Simulation summary

Formula; Symmetry; Case; Functional; Calculated energy band gap [eV]
AgAl6(001) surface; I4/mmm; 13.7 Å film; r2SCAN+D4; 0.00
YSc2ZrSb2(100) surface; I4mm; 4.2 Å film; HSE06; 0.00
Y3ZnGa2; P4/mmm; (110) surface, 5.0 Å film; PBEsol; 0.00
La3Cu2Zn; P4/mmm; -; HISS; 0.00
Ir8Te5S7; P1; -; HSE06; 0.50
Rb2H2Te(010) surface; C2/c; 11.8 Å film; HSE06; 2.90
Rb2Ni3S4(110) surface; Fmmm; 5.0 Å film; HSE06; 0.77
dihafnium selenide; -; (0001) thin film, about 12 Å thick, with Zr for the outermost Hf; r2SCAN; 0.00